DFT results

Task: estimate the r²SCAN result for PdLi3HF2 in R3m.
Answer: lowest principal resistivity ρ_min at 300 K (phonon scattering only) 26.35 μΩ-cm, resistivity anisotropy ρ_max/ρ_min 486.97, Ziman resistivity ρe-ph at T = 77 K (r²SCAN) 5.37 μΩ-cm, r2SCAN phonon-limited TCR at 300 K 0.45 % per K, Drude mean free time of electrons at 300 K from the r2SCAN functional 8.6 fs and r2SCAN plasma frequency 3.80 eV